Computed values

HSE06 (relaxed in HSE06) gives an O2_i molecule in a-In-Ga-Zn-O at an In:Ga:Zn atomic ratio of 1:3:2 (mean over near-void sites) (remark: a learned potential made the glass; not checked against measurements, and a related check on crystals missed) an effective correlation energy U_eff of 0.14 eV.
HSE06 ΔSCF gives an O atom (bonded to 1 H at 0.98 Å and 1 Si at 1.64 Å with an angle of 112°; bonded to the added H; 1.5 Å into the amorphous SiO2 from the interface) at an O vacancy with added H (charge -1; 0.8 Å into the amorphous SiO2 from the interface) in a stack of SiO2 on 4H-SiC(11-20) (remark: atoms' shifts narrowly missed their lab check; one small model of the interface; its carriers may lie in a trap of the stack's own; the passivant doesn't stay bonded at the defect) an O 1s CLS vs. the same atom with the defect absent of -1.40 eV.
r²SCAN on HSE06 geometries predicts that the Li_Mg–Li_Mg pair in MgO (charge 0, spin 1, about D2h symmetry, nucleus: Li with 4 O at 1.99 to 2.12 Å, part of the defect, 2.38 Å from the atom with the most spin, mean of 2 alike) (remark: HSE06, which gave the structure, may spread the hole too far) has an isotropic HFCC of ⁷Li of -2.99 MHz, a lithium-7 axial hyperfine parameter (A∥ − a_iso)/2 of -0.49 MHz, a ⁷Li quadrupole coupling constant (QCC) of -0.06 MHz and an integrated spin magnetization in the atom's Voronoi volume of -0.002 electrons.
B2GP-PLYP-D3(BJ)//ωB97X-D3(BJ) predicts that the gas-phase dissociative electron attachment e⁻ + AsMe2(NEt2) → AsMe(NEt2)⁻ + CH3 (remark: not checked against measurements) has a thermochemical threshold at 0 K of 1.85 eV.
ωB97M-V/SMD//B3LYP-D4 predicts that acetic-acid cleavage of the Si–N bond in Si(NHSiH3)2F–NHSiH3 (Si3N4 cluster model) in aqueous solution (associative pathway, 3 additional explicit waters, etchant concentration 1 mol/L) (remark: this method missed its lab check; the change with temperature is unreliable; ωB97M-V's Si-N barriers are far below those from measured etch rates) has an activation free energy at 80 °C (largest rise from the reactants or any earlier minimum) of 65.0 kJ mol⁻¹ and a common logarithm of the transition-state theory (TST) rate per bond per second in 1 molar etchant at 80 °C of 3.3.
HSE06 on r²SCAN geometries gives an O atom (bonded to 1 Ga and 3 Zn at 1.86 to 2.02 Å) in amorphous In-Ga-Zn oxide (In:Ga:Zn = 2:1:2) (defect-free, quenched sample 6) (remark: such values missed their lab check; a learned potential made the glass) a ¹⁷O quadrupole coupling constant (C_Q) of 1.44 MHz.
r²SCAN+rVV10 predicts that β-Si3N4(10-10) with 4.5 NH2 and 4.5 NH per nm², after replacing 3.0 NH2 per nm² by Br (1.32 nm² cell) has a ⟨q_Bader⟩ before modification, surface Si sites taking up 1 added Br of 3.21 e, a ⟨q_Bader⟩ after modification, surface Si coordinated by 1 added Br of 3.10 e, a mean Si–N back-bond length before modification, for back bonds that stay intact, surface Si bonded to 1 of the added Br of 1.733 Å and a ⟨d(Si–N)⟩ of the intact back bonds after modification for surface Si bonded to 1 of the added Br atoms of 1.725 Å.
r2SCAN meta-GGA gives an ordered alloy with Hf substituting for 1 of 16 Mo atoms in Mo (space group Im-3m, no. 229) (uncharged Mo15Hf ordered cell, symmetry Pm-3m, pulled along [100] under uniaxial stress) a volumetric strain at a tensile strain of 1% of 0.5 %, a volumetric strain at a tensile strain of 2.5% of 1.2 %, a volumetric strain at a tensile strain of 5% of 2.4 %, a volumetric strain at a tensile strain of 7.5% of 3.6 %, a volumetric strain at a tensile strain of 10% of 4.6 % and a volumetric strain at a tensile strain of 12.5% of 5.3 %.
harmonic transition-state theory on RPBE//rev-vdW-DF2 gives the reaction Rh(acac)(CO)2* → Rh(acac)(CO)* + CO* on Rh(111) precovered with 7.6 CO per nm² (1.57 nm² cell, acac: acetylacetonate) (remark: may be too fast, as any rise to the separated fragments isn't counted) a log10 of the reactive sticking coefficient at 300 °C, neglecting site blocking by the layer of -12.4.
HSE06 on r²SCAN geometries gives an O atom (bonded to 1 In and 3 Zn; 3.56 Å from the defect) at interstitial H (charge -1; as H on metal; nearest metals Ga at 1.6 Å, Zn at 2.2 Å, Zn at 2.6 Å, Ga at 3.1 Å and Ga at 3.2 Å) in amorphous indium gallium zinc oxide with an atomic ratio of In:Ga:Zn = 1:2:1 (remark: such values missed their lab check; a learned potential made the glass; usually not the lowest form at this charge; includes a lasting rearrangement of the glass) a ¹⁷O quadrupole coupling constant (C_Q) of -2.21 MHz.
HSE06 ΔSCF on r²SCAN geometries gives a Zn atom (neighbours O at 1.94, 1.98 and 2.16 Å; H at 1.60 Å; nearest metal Zn at 2.86 Å; 1.6 Å from the defect) at an O vacancy with one H 2.8 Å away (charge -1; as H on metal; the missing O was bonded to 2 Ga and 2 Zn; the metals nearest to the vacant site are Ga at 1.5 Å, Ga at 1.6 Å, Zn at 2.5 Å, Zn at 2.8 Å and Ga at 3.6 Å) in InGaZnO4 in a low-density amorphous state at 5.24 g/cm³ (remark: not checked against measurements; a learned potential made the glass; metals trap two of the electrons, and in HSE06 such forms are almost never as stable as charge +1; without the cell's charged background, about 0.2 eV higher per unit of positive charge) a ΔBE(Zn 2p) relative to the Zn mean in the defect-free film of -0.58 eV.
PBEsol + harmonic transition-state theory on rescaled r²SCAN geometries and vibrations gives He migration by the interstitial mechanism in NiAl (space group Pm-3m) (remark: not checked against measurements; rough, as the barrier is comparable to kT; most of the impurity would be trapped at vacancies, so a measured diffusivity would be lower) a common logarithm of the diffusion constant in m² s⁻¹ at 100 °C of -7.3, a common logarithm of the diffusion constant in m² s⁻¹ at 400 °C of -7.1, a common logarithm of the diffusion constant in m² s⁻¹ at 800 °C of -7.0, a diffusion E_a (local Arrhenius slope, 400 °C) of 0.04 eV and a log₁₀[D₀/(m² s⁻¹)] at 400 °C of -6.8.
r²SCAN with HSE06 band edges predicts that Ir on Ga's site in zinc-blende GaP (space group F-43m) (with the pure elements as reservoirs) (remark: not checked against measurements) has a defect formation energy E^f for a mid-gap Fermi level of 1.73 eV and a thermodynamically stable charge state at E_F = E_VBM + E_g/2 of 0.00 e.
DD-RSH-CAM predicts that P_i in corundum (Al2O3) (remark: a lower state may be missing; the guest may have taken a host atom's site; the host's gap may be too wide; this method missed its lab check) has a (-1/-3) thermodynamic transition level above the valence band edge of 7.38 eV and a (-1/-3) thermodynamic transition level below the conduction band edge of 2.61 eV.
DD-PBE0 on HSE06 geometries gives the Si_Hf–F_O pair in hafnon (HfSiO4) (charge +2, spin 1/2, about C1 symmetry, nucleus: O with 1 Si at 1.57 Å and 1 Hf at 2.06 Å, 2.55 Å from the atom with the most spin) an isotropic ¹⁷O hyperfine constant A_iso of -14.5 MHz, a ¹⁷O anisotropic HFCC A_aniso (A∥ = A_iso + 2A_aniso) of -14.8 MHz, a ¹⁷O NQCC of -3.16 MHz and an integrated spin magnetization in the atom's Voronoi volume of 0.085 electrons.
HSE06-D3(BJ)//r²SCAN+rVV10 with a ωB97M-V cluster correction predicts that the etch step (*O)2SiF2 + HF(g) → (*O)SiF3 + *OH (HF breaking the Si-O back bond, with a neighbouring group of the surface as the proton's relay; once the site has reacted with 1 HF) on amorphous SiO2 terminated with free OH groups at 1.4 per nm² (1.45 nm² slab cell, reaction at the Si with starting bonds of 1.58 and 1.58 Å to F and 1.59 and 1.60 Å to O, of which the 1.60 Å one is cleaved) (remark: r2SCAN+rVV10 missed its lab check on barriers; in some methods the barrier is that of a needless saddle; one patch of a glass that a learned potential made; one site of one small amorphous model; other bonds change too; the surface is metastable, as it has a lower form) has an energy barrier from the adsorbed reactants to the transition state of 1.49 eV and an overall reaction barrier, taken as the greatest climb from any state to one after it of 1.49 eV.
PBEsol on HSE06 geometries predicts that interstitial Mo in 4H-SiC (space group P63mc) (4H polytype, charge +3, spin 3/2, about C3v symmetry, nucleus: Si with 4 C at 1.76 to 2.06 Å and 1 Mo at 2.27 Å, 2.27 Å from the atom with the most spin, mean of 3 alike) (remark: the ground state is unsure; the isotropic part lacks core polarization) has a ²⁹Si isotropic hyperfine coupling constant of 4.90 MHz and a ²⁹Si anisotropic hyperfine parameter b (with A∥ = a + 2b) of 0.80 MHz.
ωB97M-V//ωB97X-D3(BJ) predicts that the gas-phase dissociative ionization e⁻ + As(OH)(OiPr)2 → As(OH)(OiPr)⁺ + OiPr + 2 e⁻ (remark: not checked against measurements) has a thermochemical threshold at 0 K of 10.39 eV.
r2SCAN meta-GGA predicts that In migration by the vacancy mechanism in HfC (space group Fm-3m) (on C's site, paired with a vacancy of C) has a Bader atomic charge of indium in the transition-state configuration of -0.37 e, a m_In at the TS of 0 Bohr magnetons, a V_rel (saddle point) of 24.5 Å3, a d_min(In-C) at the TS of 2.23 Å and a d_min(In-Hf) at the TS of 2.58 Å.
HSE06 hybrid DFT gives substitutional N on an O site near the amorphous HfO2/amorphous InGa3Zn2O8 interface (1.5 Å deep in the a-InGa3Zn2O8 layer measured from interface 1, bonded to 2 Ga and 1 Hf) (remark: one site in one model; this method missed its lab check) an isotropic N-14 hyperfine coupling constant of the atom with the largest spin density, charge state +3 of 14.6 MHz.
optB86b-vdW on r²SCAN geometries gives Y_Al in cubic ScAl (space group Pm-3m, no. 221) (remark: not checked against measurements) a solution energy of Y relative to bulk Y and bulk Al of 1.65 eV.
PBEsol ΔSCF on r²SCAN+rVV10 geometries predicts that an O atom (bonded to C; one of 5 alike) of intact adsorbed Mo(CO)6 on amorphous HfO2 with 6.7 F per nm² (coverage 0.84 per nm²) (remark: its lab check passed, but had no case like this; one small patch, and a learned potential made the glass; the surface is metastable, as it has a lower form) has an E_B(O 1s) (adsorbate-free surface E_vac = 0, calibrated to one experimental line) of 539.76 eV and an O 1s core-level shift with respect to the substrate line of 3.98 eV.
PBEsol ΔSCF on r²SCAN+rVV10 geometries gives a C atom (in C11H10Co2O5; bonded to O and Co, and to 4 W of the surface) of the adsorbed product of the step CCTBA → CO* + C11H10Co2O5* (CCTBA dissociates at its Co-C bond) on bare W(110) (coverage 0.88 per nm²) (remark: its lab check passed, but had no case like this; the product may have lower forms) a C 1s BE (vs. E_F, one-point calibration to experiment) of 284.77 eV.
one-shot HSE06 on r²SCAN+rVV10 orbitals and geometries gives an m-Hf0.5Zr0.5O2 (011) slab in vacuum (P21/c, 8 cation layers) (Hf and Zr on alternating planes, each surface covered with 1 HCl per 38 Å² cell) (remark: not checked against measurements) a specific surface energy (mean of both faces, relative to the crystal and free HCl at 0 K) of 0.41 J/m², an energy with respect to the bulk monoclinic (P21/c) phase and isolated HCl at 0 K of 121.8 meV per cation and a [E(slab + n HCl) − E(bare slab) − n E(HCl)]/n of -2.655 eV.